DFT results

pristine TiN(100), reaction [C2H6N]* + Ru(C6H6)(chd) → [C2H6N]Ru(C6H6)* + chd (Ru(C6H6)(chd) = (benzene)(1,3-cyclohexadiene)ruthenium) at a full inhibitor layer of bis(dimethylamino)dimethylsilane (bound by SiMe2(NMe2)2 → SiC4H12N* + C2H6N*; 1.1 per nm²), surface cell area 1.78 nm², p = 10 Pa / transition-state theory on rev-vdW-DF2//r2SCAN+rVV10 (remark: not checked against measurements; a spectator ligand has slipped on or left its metal; from a constrained structure, not a true saddle; its electronic state is in doubt; the true top may be higher; with estimated vibrations) / log10(net TOF / s⁻¹) at 150 °C, without competing reactions: -26.3 / log10(net TOF / s⁻¹) at 250 °C, without competing reactions: -21.5 / log10(net TOF / s⁻¹) at 350 °C, without competing reactions: -18.2